According to DFT-PBEsol, Cu6Te2SSe3 (P3m1) has a formation energy of -0.1 eV/atom.
According to MACE-MPA-0+D3(BJ) (machine-learned potential), YScAlN3 (P3m1) has a formation energy of -1.7 eV/atom.